With harmonic transition-state theory on r²SCAN+rVV10//rev-vdW-DF2, we obtain for the reaction CH3CCH* → CH3CC* + H* on Al-terminated RuAl(100) (remark: the same calculation in rev-vdW-DF2 missed its lab check on barriers) a log10 kb (s⁻¹ per site, unit coverages) at 300 °C of 10.2 and a log10 of the reactive sticking probability at 300 °C of 0.0.

Calculations on hydrogen interstitial (H_i) in low-density amorphous InGaZnO4, density 5.24 g/cc (charge -1, as a hydroxyl whose O is bonded to Zn at 2.03 Å, In at 2.18 Å, with the next O 2.52 Å from H) with r2SCAN (remark: a learned potential made the glass; this method's wavenumbers just missed their lab check) yield a harmonic O-H stretching frequency of 3497 cm^-1, an O–H distance of 0.975 Å and a net atomic charge of H from Bader analysis of 0.54 e.

Calculations on nitrogen incorporated in place of oxygen in an amorphous Ga-Zn-O network (Ga-to-Zn ratio of 1 to 5) (mean over sites) with HSE06 (remark: a learned potential made the glass; not checked against measurements, and a related check on crystals missed) yield an O-vacancy filling reaction energy vs. ½N2 (q_empty = 0, q_filled = -1, EF at CBM, favorable below zero) of 0.24 eV and an O-vacancy filling reaction energy vs. ½N2 (q_empty = +2, q_filled = -1, EF at CBM, favorable below zero) of -0.67 eV.

With rev-vdW-DF2, we obtain for CNH* → CN* + H* on Ni/Si-terminated NiSi(111) a dTS(N-H), breaking bond of 1.47 Å, a magnitude of the imaginary frequency at the transition state in the rigid-slab approximation of 1149 cm^-1, a net adsorbate charge at the transition state from Bader analysis of -1.65 e and a ZPE(TS) − ZPE(reactant state) of -0.17 eV.